Simulation summary

tetragonal HfTiAg2 (P4mm); r2SCAN meta-GGA; size of the spin moment per titanium atom with spin-orbit interaction included 0.67 Bohr magnetons
cubic Fe2WGa (Fm-3m); r2SCAN meta-GGA; size of the spin moment per iron atom with spin-orbit interaction included 2.04 Bohr magnetons
tetragonal Ca2NpF8 (I4/mmm); r2SCAN meta-GGA; size of the spin moment per neptunium atom with spin-orbit interaction included 2.52 Bohr magnetons; net spin magnetisation including spin-orbit coupling 2.88 μB per formula unit
Cs2Na2PuS4 (C2/m); r²SCAN+rVV10; size of the spin moment per plutonium atom with spin-orbit interaction included 3.85 Bohr magnetons
BaYb2O4 (Pnma); r2SCAN meta-GGA; size of the spin moment per ytterbium atom with spin-orbit interaction included 0.84 Bohr magnetons; net spin magnetisation including spin-orbit coupling 1.83 μB per formula unit
Ca4NpN4 (C2/m); r2SCAN meta-GGA; size of the spin moment per neptunium atom with spin-orbit interaction included 1.47 Bohr magnetons
rhombohedral TlBi2CrO6 (R3); r²SCAN+U; size of the spin moment per chromium atom with spin-orbit interaction included 2.45 Bohr magnetons; net spin magnetisation including spin-orbit coupling 2.99 μB per formula unit
monoclinic FrTiTe2 (C2/c); r²SCAN+rVV10; size of the spin moment per titanium atom with spin-orbit interaction included 0.89 Bohr magnetons; net spin magnetisation including spin-orbit coupling 1.00 μB per formula unit
tetragonal NbVSn (I4mm); r2SCAN meta-GGA; size of the spin moment per niobium atom with spin-orbit interaction included 0.29 Bohr magnetons; size of the spin moment per vanadium atom with spin-orbit interaction included 0.65 Bohr magnetons; net spin magnetisation including spin-orbit coupling 0.26 μB per formula unit
orthorhombic Na3Sr2EuBiP2 (Amm2); r²SCAN+rVV10; size of the spin moment per europium atom with spin-orbit interaction included 6.89 Bohr magnetons; net spin magnetisation including spin-orbit coupling 6.98 μB per formula unit
HfMnAu6 (C2/m); r2SCAN meta-GGA; size of the spin moment per manganese atom with spin-orbit interaction included 4.35 Bohr magnetons; net spin magnetisation including spin-orbit coupling 4.39 μB per formula unit
Cs2BaNpO5 (Immm); r2SCAN meta-GGA; size of the spin moment per neptunium atom with spin-orbit interaction included 0.93 Bohr magnetons
GdY2PdPt2In3 (Amm2); r2SCAN meta-GGA; size of the spin moment per gadolinium atom with spin-orbit interaction included 7.07 Bohr magnetons
monoclinic TlCuPuBr5 (C2/c); r²SCAN+U; size of the spin moment per plutonium atom with spin-orbit interaction included 4.68 Bohr magnetons; net spin magnetisation including spin-orbit coupling 4.86 μB per formula unit
hexagonal TaWSe4 (P-6m2); r²SCAN+rVV10; size of the spin moment per tantalum atom with spin-orbit interaction included 0.30 Bohr magnetons; net spin magnetisation including spin-orbit coupling 0.61 μB per formula unit
monoclinic Na3Np2SbTe6 (C2/m); r²SCAN+rVV10; size of the spin moment per neptunium atom with spin-orbit interaction included 3.71 Bohr magnetons
tetragonal Ir2FeAl (P4/mmm); r2SCAN meta-GGA; size of the spin moment per iron atom with spin-orbit interaction included 3.33 Bohr magnetons
tetragonal W2RuIr9 (P4/mmm); r2SCAN meta-GGA; size of the spin moment per ruthenium atom with spin-orbit interaction included 0.00 Bohr magnetons
tetragonal Na4NpO5 (I4/m); r²SCAN+U; size of the spin moment per neptunium atom with spin-orbit interaction included 0.93 Bohr magnetons
orthorhombic RbNiU2S4 (Cmcm); r2SCAN meta-GGA; size of the spin moment per nickel atom with spin-orbit interaction included 0.19 Bohr magnetons; size of the spin moment per uranium atom with spin-orbit interaction included 2.08 Bohr magnetons; net spin magnetisation including spin-orbit coupling 4.77 μB per formula unit
orthorhombic Ag2PuF6 (Immm); r²SCAN+U; size of the spin moment per plutonium atom with spin-orbit interaction included 3.41 Bohr magnetons; net spin magnetisation including spin-orbit coupling 3.85 μB per formula unit
NaAgUS3 (P21/m); r2SCAN meta-GGA; size of the spin moment per uranium atom with spin-orbit interaction included 1.76 Bohr magnetons; net spin magnetisation including spin-orbit coupling 1.89 μB per formula unit
monoclinic Tl2PuSnS4 (P2/m); r²SCAN+rVV10; size of the spin moment per plutonium atom with spin-orbit interaction included 4.06 Bohr magnetons
monoclinic Fe2Pt8Al (C2/m); r2SCAN meta-GGA; size of the spin moment per iron atom with spin-orbit interaction included 3.41 Bohr magnetons; net spin magnetisation including spin-orbit coupling 8.23 μB per formula unit